Calculated properties

fluorinated monoclinic HfO2(-111) surface with 18.3 F atoms per nm², one impact of a neutral 25 eV Ar atom, incident at 55° from the normal, on a line that passes 1.61 Å from F 1.2 Å above the top and 1.79 Å from F 0.3 Å above the top, slab at 0 K | r2SCAN molecular dynamics (remark: one trajectory, not a mean) | greatest recoil energy of any of the slab's F atoms: 9.17 eV